Computed values

Crystal & Space group & System & Theory & Result \\
\hline
LaSb2 & Cmce & -1.2% biaxial strain in the (001) plane & PET-OMat-S (machine-learned potential) & V/N 30.5 A^3/atom \\
SnGe$_2$SiO$_8$ & P2/m & - & MACE-MPA-0 (machine-learned potential) & bulk modulus B$_0$ 212 GPa \\
InAlPAs & R3m & [1-100], [0001] shear strain component = +4.5% & MACE-MPA-0 (machine-learned potential) & elastic strain energy 3.720 meV per atom; shearing stress (τ) 1.059 GPa \\
Mo2Fe2N & P4/mmm & - & DFT-PBEsol & ρ 9.327 g/cc; mean nearest-neighbor separation 2.057 angstrom; cell length a 3.749 angstrom; length of lattice vector c 4.023 angstrom; avg. 1NN shell distance (Mo site) 2.616 angstrom \\